DFT (PBEsol) predicts that TiCo$_{5}$ [Cm, monoclinic] ((010) biaxial strain, ε = -0.75%) has a volume per atom of 10.9 Å^3/atom.
PBEsol+DMFT gives TiAuAg [I4mm] (on the lattice of ScAuAg) a maximum long-time d-shell magnetic moment in the paramagnetic phase of 0.600 μ_B, a largest instantaneous d-shell magnetic moment of 1.760 μ_B and a quasiparticle mass renormalisation of 1.717.